DFT results

DFT-r2SCAN run on Zn2AlCr3O8 [R-3m] finished: density = 5.21 g/cm^3, E_compound − E_competing phases = 2 meV per atom, cohesive energy Ec = 5.27 eV atom⁻¹
DFT-r2SCAN run on LaPdP [P63/mmc] finished: theoretical band gap = 0.00 eV
r2SCAN+U run on CsF3Fe [I4/mcm, No. 140] finished: theoretical minimum direct band gap = 3.73 eV
DFT-r2SCAN run on FeCo2NiB4 [Pmm2] finished: shear modulus G = 156.8 GPa, Young's modulus E = 400 GPa
DFT-PBE run on YZrBO5 [C2/c] finished: E_form = -3.06 eV atom⁻¹
DFT-r2SCAN run on Fe2N4NaP [Pmn2_1, No. 31] finished: volume = 11.2 Å³ per atom
DFT-r2SCAN run on EuLi2N2 [P-3m1, No. 164] finished: E_form = -0.63 eV atom⁻¹
DFT-r2SCAN run on LiSbSe2 [R-3m, No. 166] finished: density = 5.12 g/cm^3, cohesive energy Ec = 2.99 eV atom⁻¹